Compound; Space group; Theory; Result
C16H18Se2; P-1; r2SCAN+rVV10 shifted to the HSE06 gap; "refractive index at long wavelengths 1.88; electronic permittivity 3.52; refractive index at 589 nm 1.94; birefringence at long wavelengths 0.145; birefringence at 589 nm 0.165; Abbe number 19"
K₂SeBr₂Cl₄; I4/mmm; r2SCAN+rVV10 shifted to the HSE06 gap; "refractive index at long wavelengths 2.19; electronic permittivity 4.79; refractive index at 589 nm 2.39; birefringence at long wavelengths 0.203; birefringence at 589 nm 0.331; onset of direct absorption at 1 per μm 3.04 eV"
BeTlSbCl₆; P3; r2SCAN+rVV10 shifted to the HSE06 gap; "refractive index at long wavelengths 1.90; electronic permittivity 3.59; refractive index at 589 nm 1.95; birefringence at long wavelengths 0.079; birefringence at 589 nm 0.089; Abbe number 25"
MoV₂K₃O₈; P3̄m1; r2SCAN+U shifted to the HSE06 gap; "refractive index at long wavelengths 2.11; electronic permittivity 4.47; refractive index at 589 nm 2.37; birefringence at long wavelengths 0.014; birefringence at 589 nm 0.124; onset of direct absorption at 1 per μm 2.37 eV"
PaO₂I; Cmcm; r2SCAN+rVV10 shifted to the HSE06 gap; "refractive index at long wavelengths 2.22; electronic permittivity 4.93; refractive index at 589 nm 2.36; birefringence at long wavelengths 0.215; birefringence at 589 nm 0.331; Abbe number 9.2"
FrSiH₃; Pnma; r2SCAN shifted to the HSE06 gap; "refractive index at long wavelengths 1.86; electronic permittivity 3.46; refractive index at 589 nm 1.96; birefringence at long wavelengths 0.029; birefringence at 589 nm 0.033; Abbe number 9.8"
C₄H₅CdN₃O₆; P2₁/c; r2SCAN+rVV10 shifted to the HSE06 gap; "refractive index at long wavelengths 1.67; electronic permittivity 2.80; refractive index at 589 nm 1.70; birefringence at long wavelengths 0.227; birefringence at 589 nm 0.244; Abbe number 38"
TiLa₂SrN₄; Cmcm; r2SCAN shifted to the HSE06 gap; "refractive index at long wavelengths 2.57; electronic permittivity 6.61; refractive index at 589 nm 2.82; birefringence at long wavelengths 0.056; birefringence at 589 nm 0.050; onset of direct absorption at 1 per μm 2.31 eV"